Compound, Space group, System, Functional, Cleavage energy E_cl [J/m²]
MoSTe, Cm, "2D sheet, 2 layers", PET-OMAD-S+D3(BJ) (machine-learned potential), 0.9
SnSb2Se2Te2, R3m, "sheet, 1 layer", rVV10, 0.5
YSbI6, R3, "2D sheet, 2 layers", PBE+D3(BJ), 0.2
In3GaTe4, Pm, "2D sheet, 2 layers", PET-MAD-S 1.6+D3(BJ) (machine-learned potential), 0.3
Ga2SeS, P-3m1, "2D sheet, 2 layers", PBE+D3(BJ), 0.3
SnSSe, P3m1, "2D sheet, 4 layers", DFT-LDA, 0.2
PbSnI4, P2/m, "2D sheet, 1 layer", PBE+D3(BJ), 0.2
SnPbO2, P4/nmm, "2D sheet, 4 layers", rev-vdW-DF2, 0.4
GeSSe, P3m1, "2D sheet, 1 layer", PET-OMat-S+D3(BJ) (machine-learned potential), 0.3
ZrSnS4, P2/m, "sheet, 4 layers", MACE-MPA-0+D3(BJ) (machine-learned potential), 0.5
FeOCl, Pmmn, "2D sheet, 1 layer", rev-vdW-DF2, 0.2
SnGeS2Se2, Pm, "sheet, 4 layers", PBE+D3(BJ), 0.4